With r²SCAN+rVV10//rev-vdW-DF2, we obtain for CCCH2CH2C(O)O(ads) → CCCH2CHC(O)O(ads) + H(ads) on the Ir(100) surface (remark: the same calculation in rev-vdW-DF2 missed its lab check) an E_TS − E_IS, with the adsorbed reactant as initial state of 0.88 eV.